Simulation summary

crystal; symmetry; method; result
Cs2OsBr2F4; Fmmm; r²SCAN+rVV10 shifted to the HSE06 gap; "long-wavelength limit of the optical refractive index n_∞ 1.77; optical permittivity ε_opt 3.12; index of refraction at 589 nm 1.80; birefringence in the long-wavelength limit 0.262; 589 nm birefringence 0.311; direct-transition absorption onset at α = 1 × 10⁴ cm⁻¹ 3.22 eV"
Sr2AgGe2Si; Fmmm; r²SCAN; "unscreened free-carrier plasma energy ħω_p 1.62 eV; lowest principal unscreened plasma frequency 1.25 eV; ħω of the lowest plasmon 12.49 eV; percentage of solar radiation absorbed by an opaque slab 58 %; light transmittance τ_v of a 10 nm layer 25 %; hyperbolic window width 0.00 eV"
HgReO4Cl; C2/m; r²SCAN+rVV10; "energy above hull (E_hull) 27 meV per atom; cohesive energy 4.40 eV atom⁻¹; density ρ 6.14 g cm⁻³; E_form (SOC) -1.320 eV atom⁻¹"
β-AgVO3; Cm; r²SCAN; "K/G 4.98; longitudinal elastic wave velocity (v_l) 4.53 km/s; shear wave velocity 1.80 km/s; Debye sound velocity v_D 2.04 km/s; Debye characteristic temperature 263 K; theoretical minimum κ_L 0.84 W/(m K)"
Mg(H2SO4)2(HSO4)2; P21/c; r²SCAN+rVV10; "band-gap shift per unit pressure 108 meV/GPa; computed volume deformation potential of the band gap a_V -2.19 eV; computed volume deformation potential of the minimum direct band gap -2.19 eV; bulk modulus under hydrostatic loading 20.3 GPa"
LiTl2TiBr6; C2/m; r²SCAN+U+rVV10 shifted to the HSE06 gap; "long-wavelength limit of the optical refractive index n_∞ 2.10; optical permittivity ε_opt 4.41; index of refraction at 589 nm 2.19; birefringence in the long-wavelength limit 0.014; 589 nm birefringence 0.021; direct-transition absorption onset at α = 1 × 10⁴ cm⁻¹ 3.46 eV"
Pd7InSi2; I4/mmm; r²SCAN; resistivity × MFP, worst axis 17.0 ×10⁻¹⁶ Ω m²
Hf2Ta4Ga3C3; C2/c; r²SCAN; Fermi-level density of states g(E_F) in the presence of SOC 0.24 per eV per atom